According to DFT-r2SCAN, stannite Cu₂HgSiTe₄ ([100] axis strained uniaxially by +2%) has an E_strained − E_unstrained of 1.458 meV/atom and a stress along the uniaxial loading direction (positive for tension) of 0.868 GPa.
According to r2SCAN+SOC, ZrPtSi (Pnma, orthorhombic) (+3.6% strain along the [100] axis, no transverse cell relaxation) has an E_strained − E_unstrained of 18.62 meV/atom and a stress along the uniaxial loading direction (positive for tension) of 9.661 GPa.
According to DFT-PBEsol, tetragonal Sr₃Ru₂O₇ (+2% biaxial strain parallel to (110)) (remark: doubtful) has an E_strained − E_unstrained of 6.715 meV/atom and a mean biaxial stress (tension positive) of 4.094 GPa.
At the DFT-r2SCAN level, PbSnTe2 (P4/mmm) (-2.25% biaxial strain in the (001) plane, other dimensions held) shows an E_strained − E_unstrained of 14.97 meV/atom and a mean biaxial stress (tension positive) of -3.262 GPa.
According to DFT-PBEsol, In₃Ga₂P₂As₃ (Imm2, orthorhombic) (-1.2% biaxial strain parallel to (010)) has an E_strained − E_unstrained of 3.058 meV/atom and a mean biaxial stress (tension positive) of -1.605 GPa.
At the SevenNet-l3i5 (machine-learned potential) level, Mo₂FeB₂ (P4/mbm, tetragonal) (+1.6% biaxial strain parallel to (110)) shows an E_strained − E_unstrained of 8.013 meV/atom and a mean biaxial stress (tension positive) of 7.425 GPa.
At the MACE-MPA-0+D3(BJ) (machine-learned potential) level, Sn₄GeS₄Se₆ (P3m1, trigonal) (+3.6% strain along the [0001] axis, no transverse cell relaxation) shows an E_strained − E_unstrained of 3.061 meV/atom and a stress along the uniaxial loading direction (positive for tension) of 1.131 GPa.
According to PET-OMat-S (machine-learned potential), MgGeP2 (I-42d) (+3% biaxial strain in the (001) plane, other dimensions held) has an E_strained − E_unstrained of 17.08 meV/atom and a mean biaxial stress (tension positive) of 3.793 GPa.
At the MACE-MPA-0 (machine-learned potential) level, LiCdInSe₃ (Cm, monoclinic) (+1% biaxial strain parallel to (010)) shows an E_strained − E_unstrained of 1.014 meV/atom and a mean biaxial stress (tension positive) of 0.578 GPa.
At the PET-OMat-S (machine-learned potential) level, NpGa₃ (P4/mmm, tetragonal) ([110] axis strained uniaxially by +1.5%) (remark: not the ground state) shows an E_strained − E_unstrained of 1.472 meV/atom and a stress along the uniaxial loading direction (positive for tension) of 1.593 GPa.
At the rVV10 level, Na₂H₁₆SO₁₂ (P-1, triclinic) (+1.5% biaxial strain parallel to (001)) shows an E_strained − E_unstrained of 0.597 meV/atom and a mean biaxial stress (tension positive) of 0.712 GPa.
At the EAM (force field) level, L12 PdCu₃ (Pm-3m, cubic) ([001] axis strained uniaxially by -1%) shows an E_strained − E_unstrained of 0.133 meV/atom and a stress along the uniaxial loading direction (positive for tension) of -0.329 GPa.
According to MACE-MPA-0+D3(BJ) (machine-learned potential), Sr2SiGeH12 (R-3m) (+2.4% biaxial strain in the (0001) plane, other dimensions held) has an E_strained − E_unstrained of 2.987 meV/atom and a mean biaxial stress (tension positive) of 1.900 GPa.
According to PBEsol+U, anatase TiO₂ ((001) in-plane biaxial strain of +2%, no out-of-plane cell relaxation) has an E_strained − E_unstrained of 12.74 meV/atom and a mean biaxial stress (tension positive) of 8.490 GPa.
According to DFT-PBEsol, YAuOS (Cmme, orthorhombic) (-1% biaxial strain parallel to (001)) has an E_strained − E_unstrained of 2.022 meV/atom and a mean biaxial stress (tension positive) of -1.819 GPa.
At the PET-OMAD-S (machine-learned potential) level, Zn₄SiGe₃O₁₂ (Cm, monoclinic) (+1% biaxial strain parallel to (010)) shows an E_strained − E_unstrained of 0.711 meV/atom and a mean biaxial stress (tension positive) of 0.834 GPa.
According to PET-OMat-S (machine-learned potential), NbAs₂ (C2/m, monoclinic) (+2.4% biaxial strain parallel to (001)) has an E_strained − E_unstrained of 14.65 meV/atom and a mean biaxial stress (tension positive) of 4.851 GPa.
According to r2SCAN+D4, beta-InSe (-2% biaxial strain parallel to (0001)) has an E_strained − E_unstrained of 6.786 meV/atom and a mean biaxial stress (tension positive) of -1.856 GPa.
According to DFT-r2SCAN, Y3Cu4Ge4 (Immm) (+1.5% uniaxial strain along [001]) has an E_strained − E_unstrained of 2.341 meV/atom and a stress along the uniaxial loading direction (positive for tension) of 2.764 GPa.
According to CHGNet 0.3.0 (machine-learned potential), PuTl3 (Pm-3m) (+4.5% biaxial strain in the (111) plane, other dimensions held) has an E_strained − E_unstrained of 32.23 meV/atom and a mean biaxial stress (tension positive) of 3.092 GPa.
According to MACE-MPA-0+D3(BJ) (machine-learned potential), ZrPtS₄ (P2/m, monoclinic) (+1% biaxial strain parallel to (100)) has an E_strained − E_unstrained of 1.638 meV/atom and a mean biaxial stress (tension positive) of 1.276 GPa.
According to SevenNet-0 (machine-learned potential), Ga5N4P (I-4m2) (+0.5% biaxial strain in the (001) plane) has an E_strained − E_unstrained of 0.324 meV/atom and a mean biaxial stress (tension positive) of 0.766 GPa.
At the DFT-r2SCAN level, kesterite-type Cu₂ZnGeTe₄ ([001] axis strained uniaxially by +1.5%) shows an E_strained − E_unstrained of 0.898 meV/atom and a stress along the uniaxial loading direction (positive for tension) of 0.710 GPa.
According to PET-OMat-S (machine-learned potential), Al₂GaPAs₂ (Imm2, orthorhombic) (+2.25% [100]/[001] shear strain) has an E_strained − E_unstrained of 1.972 meV/atom and a shear component of the stress tensor of 1.226 GPa.
At the DFT-PBEsol level, SrSnO₃ (Imma, orthorhombic) ([010] axis strained uniaxially by +2.4%) shows an E_strained − E_unstrained of 4.637 meV/atom and a stress along the uniaxial loading direction (positive for tension) of 4.739 GPa.
At the MACE-MPA-0 (machine-learned potential) level, MgLa₃O (Pm-3m, cubic) ([001] axis strained uniaxially by +2%) shows an E_strained − E_unstrained of 1.983 meV/atom and a stress along the uniaxial loading direction (positive for tension) of 1.194 GPa.
At the rigid-ion Morse (force field) level, Ba₃Ti₂O₇ (Imm2, orthorhombic) (-1% biaxial strain parallel to (010)) (remark: doubtful) shows an E_strained − E_unstrained of 1.725 meV/atom and a mean biaxial stress (tension positive) of -1.951 GPa.
According to SevenNet-l3i5 (machine-learned potential), PtCu₅Al₄ (P3m1, trigonal) ((0001) in-plane biaxial strain of -3.6%, no out-of-plane cell relaxation) has an E_strained − E_unstrained of 42.04 meV/atom and a mean biaxial stress (tension positive) of -15.13 GPa.
According to DFT-PBEsol, Hg₄ZnSe₄Te (Imm2, orthorhombic) (-2% biaxial strain parallel to (001)) has an E_strained − E_unstrained of 3.166 meV/atom and a mean biaxial stress (tension positive) of -0.888 GPa.
According to PET-OMat-S (machine-learned potential), C15b MgYNi₄ ([110] axis strained uniaxially by +1%) has an E_strained − E_unstrained of 0.691 meV/atom and a stress along the uniaxial loading direction (positive for tension) of 1.565 GPa.
At the MACE-MPA-0 (machine-learned potential) level, TiPd₂ (I4/mmm, tetragonal) ([100] axis strained uniaxially by +1.5%) shows an E_strained − E_unstrained of -0.097 meV/atom and a stress along the uniaxial loading direction (positive for tension) of -0.130 GPa.
At the PET-OMat-S (machine-learned potential) level, SrLaCu₂Ge₁₂ (I4/mmm, tetragonal) ((100) in-plane biaxial strain of +1%, no out-of-plane cell relaxation) shows an E_strained − E_unstrained of 1.662 meV/atom and a mean biaxial stress (tension positive) of 1.226 GPa.